formula & case & functional & result \\
\hline
first reaction intermediate formed when the H$_{2}$PO$_{4}$⁻ ion cleaves the Ta-O bond of TaO(OH)$_{2}$-OTaO(OH)$_{2}$ (a model cluster for Ta$_{2}$O$_{5}$) in aqueous solution & 3 further explicit waters, etchant at 1 mol/L, a path on which the metal first binds the new group; at this point: with the bond whole and a new group other than water on the metal & ωB97M-V/SMD//B3LYP-D4 & Wiberg bond order between the central Ta and the leaving O 0.72; IAO-derived charge of the tantalum center 1.98 e; IAO charge on the leaving O -0.82 e \\
first intermediate in the aqueous cleavage of the Ta-O bond of TaO(OH)2-OTaO(OH)2 (a cluster model of Ta2O5) by H2O2 (keeping its O-O bond) & 3 further explicit waters, etchant at 1 mol/L, a path on which the metal first binds the new group; at this point: with the bond whole and a new group other than water on the metal & ωB97M-V/SMD//B3LYP-D4 & Wiberg bond order between the central Ta and the leaving O 1.01; IAO-derived charge of the tantalum center 1.98 e; IAO charge on the leaving O -0.80 e \\
first transition state (TS1) along the pathway by which HF breaks the Ta–O bond of TaO(OH)$_{2}$-OTaO(OH)$_{2}$ (a cluster representing Ta$_{2}$O$_{5}$) in water & 3 further explicit waters, etchant at 1 mol/L, a path on which the metal first binds the new group; at this point: Ta-F forms & ωB97M-V/SMD//B3LYP-D4 & Wiberg bond order between the central Ta and the leaving O 1.03; IAO-derived charge of the tantalum center 2.05 e; IAO charge on the leaving O -0.80 e; Wiberg bond order (WBO) of the forming tantalum–fluorine bond 0.08 \\
the first transition state in the aqueous cleavage of the Ta-O bond of TaO(OH)2-OTaO(OH)2 (a cluster model of Ta2O5) by HF2⁻ with NH4⁺ & 3 further explicit waters, etchant at 1 mol/L, its parts already together, a path on which the metal first binds the new group; at this point: Ta-F forms & ωB97M-V/SMD//B3LYP-D4 & Wiberg bond order between the central Ta and the leaving O 0.91; IAO-derived charge of the tantalum center 1.98 e; IAO charge on the leaving O -0.82 e; Wiberg bond order (WBO) of the forming tantalum–fluorine bond 0.06 \\